formula, space group, case, theory, density of states within about 0.4 eV of the Fermi level [states/eV per atom]
AuBa2, I4/mmm, "strontium substituting for barium (Sr_Ba), 1 out of 18", HSEsol, 0.754
AgHfZr, I4mm, -, HSEsol, 0.369